- F on O's site in amorphous In-Ga oxide (In:Ga = 1:1), at an O site originally bonded to In at 2.05 Å, In at 2.06 Å, In at 2.09 Å: HSE (remark: a learned potential made the glass; not checked against measurements; one site in one model) Fermi level, counted upwards from the conduction band minimum, at which the ion takes two electrons and parts into a neutral O vacancy and a distant ion (charge +1) 0.37 eV
- Cl on O's site in amorphous InGaZnO4, mean over sites: r²SCAN (remark: a learned potential made the glass; not checked against measurements; some of the neutral vacancies are shallow in r2SCAN, and may ionise in a larger cell) Fermi level, counted upwards from the conduction band minimum, at which the ion takes two electrons and parts into a neutral O vacancy and a distant ion (charge +1) 0.58 eV